Simulation summary

## hexagonal CaBSi (P6̄m2, hexagonal)
WC results
remark: doubtful: it includes the strain energy of another functional's geometry
energy of formation: -0.40 eV/atom

## trigonal strontium manganese nickel oxide (Sr₃Mn₂NiO₉) (P3̄m1, trigonal)
HSE06 hybrid DFT results
remark: doubtful: it includes the strain energy of another functional's geometry
energy of formation: -1.99 eV/atom

## hexagonal W₂Cr₂CN₃ (P6̄m2, hexagonal)
PET-OMat-S (machine-learned potential) results
energy of formation: -0.31 eV/atom

## cubic Ba₂ZnSeO₆ (Fm3̄m, cubic)
GGA-PBEsol results
energy of formation: -1.82 eV/atom

## tetragonal scandium titanium tin oxide (Sc₂Ti₂Sn₂O) (I4/mmm, tetragonal)
DFT-LDA results
remark: doubtful: it includes the strain energy of another functional's geometry
energy of formation: -1.34 eV/atom

## tetragonal TaTe₄ (tantalum tetratelluride) (P4/mcc, tetragonal)
MACE-MPA-0 (machine-learned potential) results
energy of formation: -0.31 eV/atom

## ZrS2Br2 (P-1)
HSE06+D3(BJ) results
remark: doubtful: it includes the strain energy of another functional's geometry
energy of formation: -1.52 eV/atom

## monoclinic tantalum vanadium carbide (Ta₂V₂C₃) (C2/m, monoclinic)
OFR2 results
remark: doubtful: it includes the strain energy of another functional's geometry
energy of formation: -0.70 eV/atom

## Sc2HfRu3 (P4/mmm)
rev-vdW-DF2 results
remark: doubtful: it includes the strain energy of another functional's geometry
energy of formation: -0.69 eV/atom

## hexagonal magnesium yttrium platinum silicide (Mg₃Y₃PtSi₂) (P6̄2m, hexagonal)
GGA-PBEsol results
energy of formation: -0.79 eV/atom

## tetragonal palladium indium antimonide (Pd₆InSb) (I4/mmm, tetragonal)
MS-PBEl results
energy of formation: -0.33 eV/atom

## trigonal lithium magnesium nickel hydride (LiMg₂Ni₃H₉) (P3̄m1, trigonal)
mBEEF results
remark: doubtful: it includes the strain energy of another functional's geometry
energy of formation: -0.18 eV/atom

## rhombohedral copper cobalt sulfide (CuCoS₂) (R3̄m, rhombohedral)
r2SCAN meta-GGA results
energy of formation: -0.42 eV/atom

## Co8Pt3 (C2/m)
GGA-PBEsol results
energy of formation: -0.04 eV/atom

## tetragonal VPt₈ intermetallic (I4/mmm, tetragonal)
vdW-DF2 results
remark: doubtful: it includes the strain energy of another functional's geometry
energy of formation: -0.10 eV/atom

## tetragonal Hf₂In₅ intermetallic (P4/mbm, tetragonal)
optB86b-vdW results
remark: doubtful: it includes the strain energy of another functional's geometry
energy of formation: -0.16 eV/atom